First-principles data

With PBEsol on HSE06 geometries, we obtain for a Ti substitutional on Ga in zinc-blende gallium(III) phosphide (charge -1, spin 1, about Td symmetry, nucleus: P with 3 Ga at 2.33 Å and 1 Ti at 2.45 Å, 2.45 Å from the atom with the most spin, mean of 4 alike) (remark: the isotropic part lacks core polarization; in a test radical the isotropic part was over 25% off the all-electron value) a ³¹P isotropic hyperfine interaction a_iso of -41.3 MHz and a ³¹P dipolar HFC A_dip (A∥ = A_iso + 2A_dip) of -1.63 MHz. With PBEsol on HSE06 geometries, we obtain for P on In's site next to a vacancy of In in zinc-blende InP (F-43m) (charge 0, spin 1/2, about Cs symmetry, nucleus: P with 4 In at 2.56 to 2.57 Å, 4.06 Å from the atom with the most spin) (remark: a lower, rearranged state exists; the isotropic part lacks core polarization; in a test radical the isotropic part was over 25% off the all-electron value) a ³¹P isotropic hyperfine interaction a_iso of 27.0 MHz and a ³¹P dipolar HFC A_dip (A∥ = A_iso + 2A_dip) of 15.9 MHz.